Calculated properties

Calculations on one Cl2 molecule in amorphous SiOC (9 at.% C, no H, modeled as Si42C10O64) (lowest-energy site in one cell, centered 3.19 Å from the nearest atom of the pristine glass, shortest contact Cl–O 3.22 Å) with rev-vdW-DF2 on r2SCAN+rVV10 geometries (remark: not checked against measurements; the glass is a bond-switching model; for the intact gas, which may also react with the glass) yield an incorporation energy relative to the isolated gas species (negative if bound) of -0.56 eV.

Calculations on HCHO* → CH2* + O* on the Si-terminated tetragonal WSi2(112) surface with r2SCAN+rVV10//rev-vdW-DF2 (remark: the same calculation in rev-vdW-DF2 missed its lab check; the surface itself rearranges) yield an intrinsic activation energy of the surface step, from the adsorbed reactant of 0.90 eV and a transition-state level on the energy profile, with the gas-phase reactant as zero of -1.20 eV.

Calculations on an O atom (bonded to 2 In and 1 Ga; 3.12 Å from the defect) at interstitial H (charge -1; as a hydroxyl; nearest metals Ga at 2.5 Å, In at 2.7 Å, In at 3.0 Å, In at 3.0 Å and In at 3.3 Å) in In-Ga-Zn oxide (amorphous, 3:1:1 metal atomic ratio) with HSE06 on r2SCAN geometries (remark: such values missed their lab check; a learned potential made the glass; it may ionize in a larger cell; metals trap two of the electrons, and in HSE06 such forms are almost never as stable as charge +1; includes a lasting rearrangement of the glass) yield a C_Q(¹⁷O) of 2.98 MHz.

With HSE06, we obtain for self-trapped holes (a peroxide at charge +2) in amorphous Ga-Zn oxide (Ga:Zn = 5:1) (on atoms within a few Å of an O site at the top of the valence band, originally bonded to Zn at 1.89 Å, Ga at 1.90 Å, Zn at 1.95 Å) (remark: a learned potential made the glass; not checked against measurements, and a related check on crystals missed; a single hole may be bound too weakly; one site in one model) a double donor level (+/2+) below E_c of 2.17 eV, a donor level (0/+) below E_c of 2.83 eV, a double donor level (+/2+) above E_v of 1.18 eV and a donor level (0/+) above E_v of 0.51 eV.

With PBE0-D3(BJ), we obtain for the gas-phase reaction Li(OAc) → Li + OAc a Li-O bond distance to the departing ligand in the reactant complex of 1.838 Å, an overall Wiberg-Mayer bond order between the leaving ligand and the rest of the complex of 0.25, a Q_Bader(L), L = leaving ligand, reactant geometry of -0.92 e and a vertical electronic dissociation energy (unrelaxed fragments) of 501 kJ mol⁻¹.

With rev-vdW-DF2//r2SCAN+rVV10, we obtain for the etch step HCl(g) → Cl (on 1 Zr) + H (on 1 O) (HCl splitting its H-Cl bond, starting over Zr and O) on fluorinated monoclinic ZrO2(-111), with 18.0 F per nm² (simulation box with 1.33 nm² in-plane area) (remark: not checked against measurements; a higher saddle may lie on the way; the saddle covers only a later part of the step; the saddle covers only part of the step; the surface is metastable, as it has a lower form) a backward activation energy E_a,b of 0.02 eV.

Calculations on Ti-substituted Pca2₁ Hf0.5Zr0.5O2, 6.25% of cation sites ((111) film, +1% biaxial strain, Hf15Zr15Ti2O64 SQS cell, single domain, axis 1 = long axis, axis 3 ∥ P (fluorite reference)) with r2SCAN+rVV10 yield a frozen-ion piezoelectric constant e33 of 0.64 C m⁻², an internal-strain contribution to the piezoelectric constant e33 of -2.62 C m⁻² and a frozen-ion elastic constant C33 of 433 GPa.

With HSE06, we obtain for Ce(B) in hexagonal boron nitride a d_min(Ce–N), q = +1 of 2.07 Å, a distance of the Ce atom from the lattice site, charge +1 of 1.08 Å, a d_min(Ce–N), q = 0 of 2.18 Å, a distance of the Ce atom from the lattice site, charge 0 of 1.09 Å, a d_min(Ce–N), q = -1 of 2.23 Å and a distance of the Ce atom from the lattice site, charge -1 of 1.18 Å.

With r2SCAN+rVV10, we obtain for lanthanum-doped bulk AlN in the graphite-like hexagonal phase (sheets held planar, 8.33% doping on a cation basis, dopants filling neighboring sheets one by one) (fully relaxed Al44La4N48 supercell) (remark: not checked against measurements) an a-axis length of 3.367 Å and a cell parameter c of 4.350 Å.

With r2SCAN with HSE06 band edges, we obtain for Ti(Zr) in ordered Hf0.5Zr0.5O2 (space group P-1) (ordered alloy) (remark: such peaks were too low in GaN; this method missed its lab check on levels) an emission peak energy for radiative hole capture in charge state -1 of 3.10 eV.

Calculations on the appearance of O⁺ from gaseous OsOCl2 under electron impact (co-products: OsCl2 + 2 e⁻) with r2SCAN-D4//ωB97X-D3(BJ) (remark: not checked against measurements) yield a thermodynamic threshold (T = 0 K) of 19.91 eV.

With r2SCAN with HSE06 band edges, we obtain for N(i) in bixbyite diindium trioxide (best-case growth conditions for incorporation, μ_N = -1.03 eV with the elemental standard state as zero) (remark: a lower state may be missing; an unsure finite-size correction; not checked against measurements) a defect formation energy at the valence band maximum (q = +3) of 0.61 eV.